First-principles data

Within r2SCAN, BaIr$_{3}$Ge$_{2}$ (space group P6/mmm) is found to have an enthalpy of formation of -0.50 eV/atom. Within r2SCAN+U, Ba$_{3}$VO$_{6}$ (space group Cmc2$_{1}$) is found to have an atomic volume of 19.8 Å³ per atom. TmMoO4 (space group C2/c) was studied in r2SCAN, where its incompressibility equals 175 GPa. Within r2SCAN+rVV10, Ti$_{6}$ON$_{2}$ (space group Pnnm) is found to have a G of 119 GPa and an elastic modulus (E) of 301 GPa. NaAgCl$_{4}$ (space group P2$_{1}$/c) was studied in DD-RSH-CAM with spin-orbit coupling, where its theoretical band gap equals 2.68 eV. Within a calculation of effective masses (r2SCAN on HSE06's structure, without spin-orbit coupling), CdAl$_{4}$O$_{7}$ (space group C2/c) is found to have a m*$_{DOS}$,e of 0.42 m_0, a m*$_{DOS}$,h of 6.63 m_0, a mean hole effective mass m$_{h}$* of 2.20 m_0, a minimum energy separation to the next conduction band for states near the CBM of 2.35 eV, a lightest principal electron mass of 0.41 m_0 and a maximum directional electron effective mass of 0.45 m_0. ZrB (space group Cmcm) was studied in r2SCAN (remark: the magnetic order is undecided), where its largest atom-resolved magnetic moment equals 0.09 Bohr magnetons, its magnetization equals 0.10 T, its spin polarization ratio at the Fermi energy (absolute value) equals 33 % and its E(lowest non-FM order) − E(FM) equals 3 meV per magnetic atom. Within an estimate of Ce³⁺'s light (r2SCAN+U ΔSCF and a learned potential's force constants), GdGaF$_{6}$ (space group R$\bar{3}$) is found to have an estimated Ce³⁺ Stokes shift of 0.14 eV and a predicted full width at half maximum of each of the two Ce³⁺ emission sub-bands at 300 K of 152 meV. Within PBEsol, Ni$_{5}$GeP (001) (space group P4/mmm) (spin-restricted) is found to have an electron work function of 5.40 eV. CsNaSe (space group P4/nmm) was studied in r2SCAN+rVV10, where its G equals 10 GPa and its elastic modulus (E) equals 26 GPa. Within r2SCAN, Mn$_{8}$Ge (space group Fmmm) is found to have a largest atom-resolved magnetic moment of 3.81 Bohr magnetons, a magnetization of 0.00 T and a spin polarization ratio at the Fermi energy (absolute value) of 0.00 %. Within r2SCAN, Reuss's bound at 300 K, ZrSi2-type HfGe$_{2}$ is found to have a B$_{R}$ (300 K, r2SCAN) of 114.9 GPa. Within r2SCAN, Zr4CuO2 (space group P63/mmc) is found to have an enthalpy of formation of -1.53 eV/atom. Zn2SnS4 (space group I-4) was studied in HSE06, where its theoretical band gap equals 2.63 eV. Within HSE06, La$_{7}$MnTa$_{8}$O$_{8}$N$_{16}$ (space group P1) (remark: the magnetic order is undecided) is found to have a largest atom-resolved magnetic moment of 3.29 Bohr magnetons, a magnetization of 0.09 T and an E(lowest non-FM order) − E(FM) of 0.0 meV per magnetic atom. Mn$_{2}$Ge$_{3}$O$_{8}$ (space group C2/m) was studied in r2SCAN+U+rVV10, where its incompressibility equals 171 GPa. Within r2SCAN+rVV10, Ag$_{2}$BeSiTe$_{4}$ (space group I$\bar{4}$2m) is found to have an enthalpy of formation of -0.11 eV/atom. The Ca vacancy in Ca$_{3}$MoO$_{6}$ (space group R$\bar{3}$) was studied in the study of a defect in HSE06 (with r2SCAN's lattice and size correction), where its HSE06 donor charge transition level below the conduction band minimum equals 2.40 eV, its HSE06 defect acceptor level above the VBM equals 1.71 eV and its HSE06 energy separation between the deepest defect level and the nearest band edge equals 1.71 eV. Ca$_{2}$HgZnTe$_{4}$ (space group I$\bar{4}$2m) was studied in r2SCAN, where its total magnetic moment per atom equals 0.00 μB/atom. HoIn (221) (space group Pm$\bar{3}$m) was studied in PBEsol, where its surface energy per unit area equals 1.15 J/m². KNa$_{2}$BN$_{2}$ (space group I4/mmm) was studied in HSE06, where its theoretical band gap equals 3.12 eV. TaMo$_{4}$ (space group I4/m) was studied in r2SCAN, where its enthalpy of formation equals -0.11 eV/atom. Zr3NiAs2 (space group Pnma) was studied in r2SCAN, where its total magnetic moment per atom equals 0.00 μB/atom. Zr2V2C3 (space group C2/m) was studied in r2SCAN, where its total magnetic moment per atom equals 0.00 μB/atom. Y$_{2}$NbC$_{2}$ (space group C2/c) was studied in r2SCAN, where its density ρ equals 5.60 g/cm³, its decomposition energy ΔE$_{d}$ (compound minus competing phases) equals -14 meV/atom, its energy of cohesion equals 6.52 eV/atom and its N(E$_{F}$) equals 0.41 per eV per atom. MgPt$_{15}$Si$_{8}$ (space group I$\bar{4}$m2) was studied in r2SCAN, where its G equals 56 GPa and its elastic modulus (E) equals 154 GPa. Within r2SCAN, Ir$_{32}$O (space group P$\bar{4}$3m) (spin-restricted) is found to have an atomic volume of 14.1 Å³ per atom. Dy2Be2GeO7 (space group P-421m) was studied in HSE06 (remark: 4f levels left out), where its theoretical minimum direct energy gap equals 6.31 eV. Within a search for surface states (r2SCAN), double perovskite UMgSr2O6 (remark: may differ on a face or cut of like energy) is found to have a theoretical extent of unoccupied surface states into the band gap of 0.24 eV, a theoretical extent of occupied surface states into the band gap of 0.60 eV and a theoretical energy range of the band gap covered by surface states of 0.85 eV. Within r2SCAN+U+rVV10, MnCaCl4 (space group P2/c, no. 13) (remark: the magnetic order is undecided) is found to have a largest atom-resolved magnetic moment of 4.49 Bohr magnetons, a magnetization of 0.00 T and an E(lowest non-FM order) − E(FM) of 0.0 meV per magnetic atom. Ag16Cd8IrSi7O32 (space group P1) was studied in r2SCAN, where its atomic volume equals 13.7 Å³ per atom. Within band alignment (HSE06, as a correction to r2SCAN+rVV10), Sr$_{5}$Nb$_{4}$O$_{15}$ (0001) (space group P$\bar{3}$c1) (atoms: as cut, against: water) is found to have a HSE06 driving force for photocatalytic H₂ evolution at pH 7 of 3.87 eV, a depth of the valence band edge below the water oxidation level at pH 7 with the HSE06 hybrid functional of -0.70 eV and a lower of the HSE06 driving forces for hydrogen and oxygen evolution at pH 7 of -0.70 eV.